First-principles data

Heusler Ni2HfAl
functional: r²SCAN
shear modulus: 50 GPa
Young's modulus: 136 GPa

ZrFe6Ge4 (R-3m)
functional: r²SCAN
shear modulus: 61 GPa
Young's modulus: 161 GPa

monoclinic YZr4N4 (C2/m, No. 12)
functional: r²SCAN
shear modulus: 119 GPa
Young's modulus: 298 GPa

cubic Ta3SiN4 (Pm-3m, No. 221)
functional: r²SCAN
shear modulus: 86 GPa
Young's modulus: 236 GPa